| Crystal | System | Theory | Remark | Angle of its flight from the normal (as the HfBr4 comes clear) [degrees] | Kinetic energy of its lateral motion (as the HfBr4 comes clear) [eV] | Kinetic energy of its rotation and vibration (as the HfBr4 comes clear) [eV] | Kinetic energy of the slab (as the HfBr4 comes clear) [eV] | Largest displacement in the slab (as the HfBr4 comes clear) [Å] |
|---|---|---|---|---|---|---|---|---|
| initially bare amorphous HfO2, then modified (O replaced by 2 Br: 2.5 per nm²) | recoil ejection of Hf from the surface, kick along the outward normal to the Hf atom, which has 3 Hf-O and 4 Hf-Br bonds to the surface and lies 1.62 Å below the highest atom, 1.19 nm² cell at 0 K, one trajectory after a recoil of 12.24 eV | r²SCAN molecular dynamics | may be off, as the trajectory didn't conserve energy well; a learned potential made the glass | 28 | 0.20 | 1.21 | 2.76 | 3.93 |